1. NiO2 (P63mc), sheet, 1 layer: HSE06+D3 electron effective mass 0.84 m_e
2. TaRhNi2 (Amm2): r²SCAN density of states within about 0.4 eV of the Fermi level 0.456 states/eV per atom
3. AlGaNiRu (Pmmm, No. 47), point defect $\mathrm{Si_{Al}}$, site fraction 1/8: r²SCAN substitution energy 0.7 eV
4. Al$_{5}$Pt$_{4}$Rh (P4/m, No. 83): r²SCAN-L density of states within about 0.2 eV of the Fermi level 0.344 states/eV per atom
5. AlSr (R$\bar{3}$m, No. 166), (11$\bar{2}$0) face, slab thickness = 4.5 Å: r²SCAN+rVV10 work function 2.9 eV
6. AgAuPt$_{2}$Sc$_{4}$ (R$\bar{3}$m, No. 166), (11$\bar{2}$0) face, slab thickness = 4.7 Å: HSE (remark: doubtful: it includes the strain energy of another functional's geometry) surface energy 1.2 J/m2
7. SnZr$_{3}$ (Cmcm, No. 63), (001) face, slab thickness = 5.1 Å: HSE (remark: doubtful: it includes the strain energy of another functional's geometry) surface energy 1.6 J/m2
8. TiTe4 (P4/mcc), (110) surface, 9.1 Å film: mBEEF (remark: doubtful: it includes the strain energy of another functional's geometry) surface energy 0.1 J/m2
9. TaB$_{2}$ (I4$_{1}$/amd, No. 141), (100) face, slab thickness = 7.9 Å: PET-MAD-S 1.6 (machine-learned potential) surface energy 2.6 J/m2
10. TiCrAgS$_{4}$ (I2$_{1}$2$_{1}$2$_{1}$, No. 24), point defect $\mathrm{Ta_{Ti}}$, site fraction 1/4: revTPSS (remark: doubtful: the moment doesn't fit the electron count, so bands are partly filled on this k-mesh) net spin moment of the cell 11.35 μB, largest spin moment on one atom 2.900 μB
11. Al$_{4}$Mo (P1, No. 1), point defect $\mathrm{Si_{Al}}$ (site 2 of 7), site fraction 1/24: r²SCAN density of states within about 0.4 eV of the Fermi level 0.275 states/eV per atom
12. Zr$_{2}$Sc$_{2}$O$_{7}$ (C2/m, No. 12), (010) face, slab thickness = 4.4 Å: GGA-PBEsol surface energy 1.1 J/m2
13. Mg3Gd2Ni2 (Cmmm): HSE density of states within about 0.2 eV of the Fermi level 0.451 states/eV per atom, spin polarisation near the Fermi level 8.33 %, largest spin moment on one atom 7.158 μB
14. MoKPO$_{5}$Cl (P4/nmm, No. 129): r²SCAN magnetic moment 0.1 μB/atom
15. BiAg$_{4}$Sr$_{2}$Sb$_{3}$ (P$\bar{4}$m2, No. 115), point defect $\mathrm{Ge_{Sb}}$ (4-fold site), site fraction 1/12: GGA-PBEsol density of states within about 0.4 eV of the Fermi level 0.253 states/eV per atom
16. In3GaAl3N7 (Cm), neutral N interstitial, 42-atom cell, from the pure elements: LDA (remark: doubtful: it includes the strain energy of another functional's geometry) formation energy 3.0 eV